Simulation summary

Compound, Symmetry, Theory, Atomic volume [Å3/atom]
Y3PtGa3Si2, P-62m, PBEsol, 18.8